Calculated properties

formula  space group  system  functional  refractive index at 257 nm, if that lies below the direct gap  birefringence at 257 nm, if that lies below the direct gap
orthorhombic CaHfO3  Pnma  gap: HSE06, wavelength: 257, thickness: 500  r2SCAN with independent particles and HSE06's gap, at 257 nm  2.17  0.025